Crystal; System; Theory; Enthalpy of formation [eV atom⁻¹]
ScSbSeTe2; isolated sheet; MACE-MPA-0 (machine-learned potential); -0.76